Compound; Case; Theory; E_ZPE [kJ mol⁻¹]
C2H2N3⁻(aq); "singlet; ligand, in any protonation state: 1,2,3-triazole"; B3LYP-D4/C-PCM with no outer waters; 119.5